[r2SCAN meta-GGA] Cu2PdAl (F-43m): colour CIELAB (L*) = 84, colour CIELAB (a*) = 7, colour CIELAB (b*) = 14, colour CIELAB (C*) = 15
[r2SCAN meta-GGA] MgRh2PtB (P4/mmm): colour CIELAB (L*) = 82, colour CIELAB (a*) = -1, colour CIELAB (b*) = 0.00, colour CIELAB (C*) = 1
[r2SCAN+rVV10] La4Sb2AsSe (P2/m): colour CIELAB (L*) = 64, colour CIELAB (a*) = 0.00, colour CIELAB (b*) = -3, colour CIELAB (C*) = 3
[r2SCAN meta-GGA] V3Zn3N (Fd-3m): colour CIELAB (L*) = 76, colour CIELAB (a*) = 0.00, colour CIELAB (b*) = -1, colour CIELAB (C*) = 1
[r2SCAN meta-GGA] Sr3Cu9Si2 (Immm): colour CIELAB (L*) = 80, colour CIELAB (a*) = 0.00, colour CIELAB (b*) = 9, colour CIELAB (C*) = 9
[r2SCAN meta-GGA] La7Ag (Fm-3m): colour CIELAB (L*) = 89, colour CIELAB (a*) = -2, colour CIELAB (b*) = 1, colour CIELAB (C*) = 2
[r2SCAN meta-GGA] AcOsSi2 (P21/m): colour CIELAB (L*) = 72, colour CIELAB (a*) = 1, colour CIELAB (b*) = 1, colour CIELAB (C*) = 1
[r2SCAN meta-GGA] FeZn7 (Fm-3m): colour CIELAB (L*) = 82, colour CIELAB (a*) = 4, colour CIELAB (b*) = -4, colour CIELAB (C*) = 6
[r2SCAN meta-GGA] Ta2Al3 (Fdd2): colour CIELAB (L*) = 75, colour CIELAB (a*) = 1, colour CIELAB (b*) = 1, colour CIELAB (C*) = 1
[r2SCAN meta-GGA] Pd5In2Sn (I4/mmm): colour CIELAB (L*) = 75, colour CIELAB (a*) = 6, colour CIELAB (b*) = 7, colour CIELAB (C*) = 9
[r2SCAN+U+rVV10] Rb2NiBr6 (Fm-3m): colour CIELAB (L*) = 43, colour CIELAB (a*) = -16, colour CIELAB (b*) = -11, colour CIELAB (C*) = 20
[r2SCAN meta-GGA] Mg2Ag7ZnSb2 (Cmmm): colour CIELAB (L*) = 80, colour CIELAB (a*) = 2, colour CIELAB (b*) = 5, colour CIELAB (C*) = 5